First-principles data

[r2SCAN] Sr2NiPd4As3 (#115): Sr 4d partial density of states at the Fermi level per eV per Sr atom = 0.33, Ni 3d partial density of states at the Fermi level per eV per Ni atom = 1.21, Pd 4d partial density of states at the Fermi level per eV per Pd atom = 0.39, As 4s partial density of states at the Fermi level per eV per As atom = 0.036, As 4p partial density of states at the Fermi level per eV per As atom = 0.55
[r2SCAN with spin–orbit coupling] Sr5Mo2P7 (#2): spin-orbit-induced spin splitting in the valence band = 0.00 meV, linear-in-k valence-band spin-splitting parameter = 0.00 eV Å, spin splitting Δ_CB = 0.00 meV, linear spin-splitting coefficient of the conduction band = 0.00 eV Å
[r2SCAN] FeB2 (#59): nearest-neighbour B–B distance = 1.79 Å, shortest Fe–B bond length = 2.04 Å
[r2SCAN] BaPt4Au8 (#139): ω_p = 4.32 eV, r.m.s. Fermi speed = 5.36 ×10⁵ m/s, bulk resistivity × electron mean free path = 15.5 ×10⁻¹⁶ Ω m², smallest principal plasma frequency = 4.21 eV, largest principal value of ω_p = 4.37 eV, ρ_0λ along the best axis = 14.9 ×10⁻¹⁶ Ω m²